triclinic MgIn$_{2}$SeS$_{3}$ (P1) was studied in r2SCAN+D3(BJ), where its hole effective mass (harmonic mean over directions) equals 0.574 m_e.
Within MS2, CsAuCdSe2 (Cmme) (remark: doubtful) is found to have a hole effective mass (harmonic mean over directions) of 0.721 m_e.
Within LDA, RbLiCdS2 (I-4m2) is found to have a hole effective mass (harmonic mean over directions) of 0.586 m_e.
Within OFR2, rhombohedral tin lead sulfide (SnPb$_{3}$S$_{8}$) (R$\bar{3}$) (remark: doubtful: the gap is so narrow that the bands may be inverted) is found to have a hole effective mass (harmonic mean over directions) of 0.181 m_e.
rhombohedral BaSr$_{2}$In$_{3}$Sn$_{3}$H$_{3}$ (R3) was studied in LDA, where its hole effective mass (harmonic mean over directions) equals 0.099 m_e and its formation energy referenced to the P3m1 phases of BaInSnH and SrInSnH equals 0.037 meV/atom.
Cs2ThCl5I (I4mm) was studied in PBEsol, where its hole effective mass (harmonic mean over directions) equals 1.129 m_e and its largest normal-mode wavenumber at the simulation cell's Brillouin-zone center equals 291.6 cm-1.
monoclinic Ni$_{2}$Cl$_{5}$F$_{3}$ (Cm) was studied in HSE06 (remark: not the ground state; doubtful), where its hole effective mass (harmonic mean over directions) equals 0.425 m_e and its largest single-site spin moment (m$_{max}$) equals 1.709 μB.
triclinic Ag$_{2}$AlGaS$_{2}$Te$_{2}$ (P1) was studied in optB86b-vdW, where its hole effective mass (harmonic mean over directions) equals 0.265 m_e.
Within LDA (VWN)+SOC, trigonal strontium aluminum carbide (SrAl$_{2}$C$_{2}$) (P$\bar{3}$m1) is found to have a hole effective mass (harmonic mean over directions) of 0.462 m_e.
orthorhombic BeCu$_{2}$Br$_{2}$Cl$_{2}$ (Fmm2) was studied in r2SCAN, where its hole effective mass (harmonic mean over directions) equals 1.599 m_e, its largest normal-mode wavenumber at the simulation cell's Brillouin-zone center equals 532.4 cm-1 and its formation energy referenced to the I$\bar{4}$2m phases of BeCu$_{2}$Cl$_{4}$ and BeCu$_{2}$Br$_{4}$ equals 2.273 meV/atom.
Within LDA, KYF4 (P4/mmm) (remark: doubtful) is found to have a hole effective mass (harmonic mean over directions) of 2.223 m_e.
Within TM, orthorhombic KLiTlTaSe$_{4}$ (I222) (remark: doubtful) is found to have a hole effective mass (harmonic mean over directions) of 1.137 m_e.